[ωB97X-D3(BJ)] bimolecular gas-phase exchange WHCl5 + SiH4 → WH2Cl4 + SiH3Cl: bond length r(W–Cl) (reactant 1, reacting bond) = 2.28 Å, Mayer bond order of the reacting W-Cl bond in the first reactant = 1.12, Hirshfeld atomic charge on tungsten in reactant 1 = 0.53 e, Si–H interatomic distance for the bond undergoing reaction in the second reactant = 1.48 Å, Mayer bond order of the second reactant's reacting silicon–hydrogen bond = 0.96, q(Si) (Hirshfeld, second reactant) = 0.29 e
[ωB97X-D3(BJ)] bimolecular gas-phase exchange WBr5 + TiCl4 → WBr4Cl + TiBrCl3: length of the new tungsten–chlorine bond in the first reaction product = 2.21 Å, MBO(W–Cl) for the new bond in the first product = 1.25, net atomic charge of W in the first product by Hirshfeld partitioning = 0.41 e, Ti–Br internuclear separation for the new bond in the second-listed product = 2.30 Å, MBO of the newly formed Ti–Br bond in product 2 = 1.21, partial atomic charge of titanium in the second product (Hirshfeld method) = 0.39 e
[ωB97X-D3(BJ)] the reactant complex of the gas-phase protolysis WOCl4 + CH3SH → WO(CH3S)Cl3 + HCl, singlet: length of the W–Cl bond that is cleaved in the reaction = 2.30 Å, MBO of the W–Cl bond that breaks in the reaction = 1.06, length of the H–S bond that is cleaved in the reaction = 1.34 Å, MBO of the H–S bond that breaks in the reaction = 0.95, d(W–S) for the bond formed by the reaction = 2.81 Å, Mayer bond order of the W–S bond formed in the reaction = 0.41
[ωB97X-V] the transition state of the gas-phase protolysis WHCl4 + H2 → WH2Cl3 + HCl, doublet path: distance between the W and Cl atoms of the bond being broken = 2.57 Å, Mayer bond index of the breaking W···Cl bond = 0.58, length of the breaking H–H bond = 1.06 Å, H-H Mayer bond order (breaking bond) = 0.30, interatomic distance R(W-H) of the incipient bond = 1.79 Å, Mayer bond order of the forming W-H bond = 0.59